Computed values

r²SCAN run on MoTiB4 [Immm, #71], (112) facet finished: work function φ = 4.61 eV
r2SCAN+rVV10 run on MgBiY4Se4 [I4/m, #87], (310) facet finished: work function φ = 2.82 eV
r2SCAN+rVV10 run on Th2As3S [Pmma], (001) surface finished: work function φ = 4.62 eV
PBEsol run on NbDyB4 [P6/mmm, #191], (11-24) facet finished: work function φ = 3.67 eV
r2SCAN+rVV10 run on Ta2WSi6 [I4/mmm], (110) surface finished: work function φ = 4.18 eV
r²SCAN run on scandium arsenide (ScAs) [P63/mmc, #194], (20-21) facet finished: work function φ = 4.01 eV
r²SCAN run on Tc4MoSi3 [C2/m, #12], (211) facet finished: work function φ = 4.74 eV
r²SCAN run on ZrCuAl4 [I4/mmm], (112) surface finished: work function φ = 4.20 eV
r²SCAN run on AgCs3 [Cmcm, #63], (100) facet finished: work function φ = 1.98 eV
PBEsol run on AuPt2Ba [R-3m, #166], (01-18) facet finished: work function φ = 2.93 eV
r²SCAN run on GeSiB6 [Imma, #74], (010) facet finished: work function φ = 4.32 eV
PBEsol run on GaCuPd2 [I4/mmm, #139], (100) facet finished: work function φ = 4.66 eV
r2SCAN+rVV10 run on lanthanum dicarbide (LaC2) [Immm, #71], (011) facet finished: work function φ = 2.68 eV
r²SCAN run on MnFeSi2 [P21], (10-1) surface finished: work function φ = 4.57 eV
r2SCAN+rVV10 run on ThSnN [P4/nmm], (101) surface finished: work function φ = 3.65 eV
r²SCAN run on TaNiIr [Pnma], (012) surface, no spin finished: work function φ = 4.83 eV